Computed values

Formula	Space group	Functional	Result
ZrRb$_{2}$As$_{2}$S$_{6}$	No. 147	r²SCAN+rVV10	rubidium 4p occupation number per atom 6.0; centroid of the occupied Rb 4p PDOS (E$_{VBM}$ = 0) -10.05 eV; zirconium 4d occupation number per atom 2.5; arsenic 4s occupation number per atom 1.8; centroid of the occupied As 4s PDOS (E$_{VBM}$ = 0) -10.02 eV; arsenic 4p occupation number per atom 2.8
C$_{12}$H$_{9}$Ag$_{3}$As$_{2}$N$_{2}$O$_{12}$	No. 2	r²SCAN+rVV10 shifted to the HSE06 gap	long-wavelength refractive index 1.89; high-frequency dielectric constant ε$_{∞}$ 3.59; refractive index at 589 nm 1.99; birefringence Δn at long wavelengths 0.343; double refraction for 589 nm light 0.435; lowest photon energy with direct absorption coefficient α$_{dir}$ ≥ 1 μm⁻¹ 2.38 eV
Ga$_{2}$Sc$_{5}$Te$_{2}$	No. 64	r2SCAN meta-GGA	calculated energy band gap 0.00 eV
Au$_{6}$Ba$_{14}$N$_{3}$	No. 156	r2SCAN meta-GGA	formation energy per atom -0.62 eV/atom